DFT results

With r2SCAN+rVV10, we obtain for Ta_3 cluster on uncovered β-Si₃N₄(0001) (energetically preferred 3D or upright adsorption geometry) (remark: the surface is metastable, as it has a lower form) a closest Ta···Ta contact within the cluster of 2.53 Å, a d_min to surface N of 1.88 Å, a Q_Bader of the cluster of 2.44 e, a total Hirshfeld spin moment of the cluster of 1.0 μB and a binding energy of the cluster to the surface, relative to the free cluster in the same frozen geometry (positive if bound) of 11.49 eV.
With PBEsol, we obtain for a 5-atom Ta cluster on Rh(111) (lowest flat-lying form) a closest Ta···Ta contact within the cluster of 2.70 Å, a d_min to surface Rh of 2.38 Å, a Q_Bader of the cluster of 3.24 e, a total Hirshfeld spin moment of the cluster of 0.8 μB and a binding energy of the cluster to the surface, relative to the free cluster in the same frozen geometry (positive if bound) of 23.65 eV.